Computed values

- ThIrGa [#157]: rVV10 density of states within about 0.4 eV of the Fermi level 0.635 states/eV per atom
- Si3CGe2 [P3m1], neutral Si-on-C antisite, 24-atom cell: GFN1-xTB (tight binding) density of states within about 0.4 eV of the Fermi level 0.201 states/eV per atom
- tetragonal nickel(II) chromite, point defect Sb(Ni), 1 of 4 replaced: PBEsol density of states within about 0.4 eV of the Fermi level 0.431 states/eV per atom, spin polarisation near the Fermi level 96.43 %, net spin moment of the cell 19 μB, largest spin moment on one atom 2.772 μB
- Hf3As2S3 [#189]: r2SCAN+SOC density of states within about 0.4 eV of the Fermi level 0.127 states/eV per atom
- LaAgAl3 [#107]: PBE+D3(BJ) density of states within about 0.4 eV of the Fermi level 0.312 states/eV per atom
- TiNbC2 [#166], point defect N(C), 1 of 14 replaced: r2SCAN density of states within about 0.4 eV of the Fermi level 0.313 states/eV per atom
- ReTcO6 [#123]: PBEsol density of states within about 0.4 eV of the Fermi level 0.248 states/eV per atom
- La2TiMoN4 [#187]: LDA density of states within about 0.4 eV of the Fermi level 0.250 states/eV per atom
- AlNbCSi [#160], point defect V(Si) (q = 0), 28-atom simulation cell: r2SCAN density of states within about 0.4 eV of the Fermi level 0.312 states/eV per atom
- Sc4Al3Cu [#229]: PBE density of states within about 0.4 eV of the Fermi level 0.682 states/eV per atom, shear modulus (Hill average) 41.48 GPa, Young's modulus (Hill average) 105.9 GPa, highest zone-centre vibration of the computed cell 343.9 cm⁻¹, Poisson's ratio (Hill average) 0.276
- zinc-blende Sn0.5Ge0.5: LDA density of states within about 0.4 eV of the Fermi level 0.043 states/eV per atom, shear modulus (Hill average) 37.32 GPa, Young's modulus (Hill average) 91.56 GPa, elastic constant C11 92.03 GPa, elastic constant C12 37.76 GPa, elastic constant C44 46.20 GPa
- ZnCd3O4 [Pm-3m]: PBE density of states within about 0.4 eV of the Fermi level 0.048 states/eV per atom, shear modulus (Hill average) 47.11 GPa, Young's modulus (Hill average) 126.4 GPa, Poisson's ratio (Hill average) 0.342, longitudinal speed of sound in a polycrystal 5.118 km/s, transverse speed of sound in a polycrystal 2.510 km/s
- C15 ZrMo2 [#227]: revTPSS density of states within about 0.4 eV of the Fermi level 0.625 states/eV per atom
- TaTi3Si3Ge [#25], vanadium-on-Ti substitution (site 1 of 3), 1 of 12 replaced: r2SCAN density of states within about 0.4 eV of the Fermi level 0.529 states/eV per atom
- rock-salt InN [Fm-3m], Si substituting for N, 12.5% Si: PBE (remark: doubtful) density of states within about 0.4 eV of the Fermi level 0.272 states/eV per atom
- A15 Nb3Au: LDA density of states within about 0.4 eV of the Fermi level 1.138 states/eV per atom
- lautite (CuAsS): LDA density of states within about 0.4 eV of the Fermi level 0.105 states/eV per atom
- NbTiCN [#119]: r2SCAN density of states within about 0.4 eV of the Fermi level 0.330 states/eV per atom, energy of mixing from NbTiN2 and NbTiC2 in the P4/mmm structure -38.55 meV/atom
- hexagonal close-packed aluminium, point defect In(Al), 3.12% In doping: r2SCAN density of states within about 0.4 eV of the Fermi level 0.375 states/eV per atom
- TaNbCN [#25], point defect Ge(C) (next to 2 Nb and 4 Ta), 1 of 8 replaced: r2SCAN+SOC density of states within about 0.4 eV of the Fermi level 0.518 states/eV per atom
- NbTi3O8 [#10]: GFN1-xTB (tight binding) density of states within about 0.4 eV of the Fermi level 0.330 states/eV per atom
- Ta2NbC3 [#187]: LDA density of states within about 0.4 eV of the Fermi level 0.435 states/eV per atom
- RuNiAl2 [Fm-3m], Pt substituting for Ni, 1 in 8: PBE density of states within about 0.4 eV of the Fermi level 0.368 states/eV per atom
- Ta6C2N [#149]: PBE density of states within about 0.4 eV of the Fermi level 0.341 states/eV per atom